DFT results

At the r2SCAN+rVV10 level, triclinic C16H30N2NiO10 [P-1, triclinic] shows a magnetic moment of 0.03 μ_B/atom.